We ran r2SCAN+rVV10 on NH adsorbed on the bare (0001) facet of Ru (molecular adsorption, coverage 0.99 nm⁻²) and found that its shortest bond from adsorbate N to surface Ru is 2.00 Å and its largest change in N-H bond length on adsorption is -0.021 Å.
When SiH2(NMe2)2 adsorbed on bare RuAl(110) (molecular adsorption, coverage 1.00 nm⁻²) is calculated with rev-vdW-DF2 (remark: at best metastable, as a reacted form is lower in r2SCAN+rVV10), the shortest bond from adsorbate N to surface Ru is 2.18 Å.